compound; system; theory; remark; log10 of the uptake rate on Ru(0001) over that on SiOCH (250 °C); log10 of the uptake rate on Ru(0001) over that on SiOCH (350 °C)
bare Ru(0001) against SiOCH (modelled by methylated amorphous SiO2 with 2.8 Si-CH3 and 1.4 OH per nm²); "initial uptake of bis(ethylcyclopentadienyl)ruthenium after the inhibitor diethyl sulfide (100 Pa; a layer with a one-molecule gap in each cell wherever it stays), p_precursor = 10 Pa"; transition-state theory on rev-vdW-DF2//r²SCAN+rVV10 (no better than guessing on published processes); "this method missed its lab check on sticking probabilities; first steps on ideal surfaces, not a film's selectivity; one patch of a glass that a learned potential made; the slab may have a lower form; this approach missed its lab check on selectivity; uptake on Ru(0001) is rough; uptake on SiOCH may be too high"; 15.5; 12.3